{"formula": "amorphous HfO2 with 6.7 OH per nm²", "case": "reaction Hf(NMe2)4 → HfC8H24N4(H)* (in which the surface's O-H bond parts, with what it took from the surface in brackets; Hf(NMe2)4 = tetrakis(dimethylamido)hafnium) at a full inhibitor layer of 3-hexyne (bound by hexyne + H* → C6H11*; 2.5 per nm²), 1.19 nm² cell", "xc": "optB88-vdW//r2SCAN+rVV10", "remark": "not checked against measurements; a product has no bond to the surface, and might desorb; one patch of a glass that a learned potential made", "E(adsorbed products) − E(separated reactants) [eV]": -0.67}
{"formula": "elementary step SiHF2* + * → SiF2* + H* on NbSi2(10-12) with Si termination", "xc": "RPBE//rev-vdW-DF2", "remark": "not checked against measurements", "ΔE_rxn (species adsorbed separately) [eV]": -0.24}